Simulation summary

Experiment gives CdO (Fm-3m) a mean surface energy of 0.5 J/m² (rough surface enthalpy from heat of dissolution of powder, heat of solution calorimetry). At the LDA level, the (001) face of rocksalt cadmium monoxide (4.7-Å-thick slab) (remark: doubtful: it includes the strain energy of another functional's geometry) shows a surface energy γ of 0.86 J/m2.
At the LDA level, the (110) face of aluminium arsenide (AlAs) (8.1-Å-thick slab) (remark: doubtful: it includes the strain energy of another functional's geometry) shows a surface energy γ of 0.88 J/m2.
According to r2SCAN, the (100) face of CaBeTiPb2 intermetallic [P4/nmm] (4.5-Å-thick slab) (remark: doubtful: it includes the strain energy of another functional's geometry) has a surface energy γ of 0.75 J/m2.
According to revPBE, the (001) face of α-strontium disilicide (6.6-Å-thick slab) (remark: doubtful: it includes the strain energy of another functional's geometry) has a surface energy γ of 0.72 J/m2.
According to PBE, the (111) surface of LiAu3 [Pm-3m] (6.9 Å film) (remark: doubtful: it includes the strain energy of another functional's geometry) has a surface energy γ of 0.68 J/m2.
According to PBEsol, the (10-10) face of CrPtTe4 (chromium platinum telluride) [P-3m1] (6.9-Å-thick slab) has a surface energy γ of 0.67 J/m2.
According to PBE, the (110) surface of LiZnP [F-43m] (14.2 Å film) has a surface energy γ of 0.59 J/m2.
According to PW91, the (110) face of chalcopyrite silver thioaluminate (4.0-Å-thick slab) (remark: doubtful: it includes the strain energy of another functional's geometry) has a surface energy γ of 0.38 J/m2.
According to PBEsol, the (11-20) surface of GeC [R-3m] (13.0 Å film) (remark: doubtful: it includes the strain energy of another functional's geometry) has a surface energy γ of 1.52 J/m2.
According to PBEsol, the (001) face of rutile molybdenum(IV) oxide (6.3-Å-thick slab) has a surface energy γ of 1.05 J/m2.
At the PBE level, the (001) surface of NbPS [Immm] (6.0 Å film) shows a surface energy γ of 1.31 J/m2.
At the MACE-MPA-0 (machine-learned potential) level, the (110) face of Ti2MnCo intermetallic [P4/mmm] (4.2-Å-thick slab) shows a surface energy γ of 2.05 J/m2.
According to r2SCAN, the (010) face of InGaAlP3 (indium gallium aluminum phosphide) [Cm] (5.9-Å-thick slab) has a surface energy γ of 0.93 J/m2.
At the PBEsol level, the (10-10) surface of AuScO2 [P63/mmc] (8.4 Å film) shows a surface energy γ of 0.81 J/m2.
Measurements on Si3N4 (phase not stated) find a mean surface energy of 1.8 J/m² (powder, clean, not oxidised). At the PBE level, the (0001) face of beta-trisilicon tetranitride [P6_3/m] (7.3-Å-thick slab) (remark: doubtful: it includes the strain energy of another functional's geometry) shows a surface energy γ of 2.70 J/m2.
According to r2SCAN, the (11-20) face of CuZnSTe [R3m] (7.6-Å-thick slab) has a surface energy γ of 0.43 J/m2.
According to MACE-MPA-0 (machine-learned potential), the (111) face of Cu3Au-type Pt3Mn (4.5-Å-thick slab) has a surface energy γ of 1.64 J/m2.
According to r2SCAN, the (001) face of V2NbTa2C5 (vanadium niobium tantalum carbide) [Immm] (15.3-Å-thick slab) (remark: doubtful: it includes the strain energy of another functional's geometry) has a surface energy γ of 3.57 J/m2.
At the SevenNet-l3i5 (machine-learned potential) level, the (001) face of orthorhombic nickel monogermanide (11.7-Å-thick slab) shows a surface energy γ of 0.99 J/m2.
At the vdW-DF-C09 level, the (11-20) face of MnFeNi intermetallic [P3m1] (3.6-Å-thick slab) (remark: doubtful: it includes the strain energy of another functional's geometry) shows a surface energy γ of 3.71 J/m2.
At the PBE level, the (10-10) face of rubidium graphite (RbC8) [P6/mmm] (4.3-Å-thick slab) (remark: doubtful: it includes the strain energy of another functional's geometry) shows a surface energy γ of 2.80 J/m2.
As measured, Pb (Fm-3m) has a mean surface energy of 0.56 J/m² (generally measured just below melting point). According to WC, the (001) surface of Pb [Fm-3m] (9.8 Å film) (remark: doubtful: it includes the strain energy of another functional's geometry) has a surface energy γ of 0.40 J/m2.
According to PBE, the (110) face of Cs2PdF6 (cesium palladium fluoride) [Fm-3m] (12.6-Å-thick slab) (remark: doubtful: it includes the strain energy of another functional's geometry) has a surface energy γ of 0.17 J/m2.
At the PBEsol level, the (11-20) surface of Ga2NP [R3m] (3.5 Å film) shows a surface energy γ of 0.47 J/m2.
At the PBEsol level, the (11-20) surface of Na3YCl6 [R-3] (7.0 Å film) shows a surface energy γ of 0.27 J/m2.
According to PET-OMat-S (machine-learned potential), the (11-20) face of ZnFeTe2 (zinc iron telluride) [P-3m1] (10.4-Å-thick slab) has a surface energy γ of 0.35 J/m2.
According to r2SCAN, the (010) face of Cd2ZnSeTe2 [Imm2] (4.4-Å-thick slab) has a surface energy γ of 0.26 J/m2.
At the PBEsol level, the (11-20) surface of HgZnSSe [P3m1] (10.1 Å film) shows a surface energy γ of 0.19 J/m2.
At the PBEsol level, the (110) surface of fluorite-type CoSi2 [Fm-3m] (9.4 Å film) shows a surface energy γ of 1.98 J/m2.
According to PBE, the (100) face of CoFe intermetallic [C2/m] (8.5-Å-thick slab) has a surface energy γ of 2.51 J/m2.
According to r2SCAN, the (11-20) face of beta-disodium disulfide (11.2-Å-thick slab) has a surface energy γ of 0.47 J/m2.
According to PET-OMAD-S (machine-learned potential), the (001) face of sodium orthothiostannate (Na4SnS4) [P-42_1c] (14.0-Å-thick slab) has a surface energy γ of 0.38 J/m2.